Q: What does DFT (r2SCAN) give for Zr$_2$Ir$_3$In$_2$ [R$\bar{3}$m]?
A: The number of electrons in occupied 5p states per In atom is 2.2 and the indium 5p band centre (filled states only, Fermi level at zero) is -3.62 eV.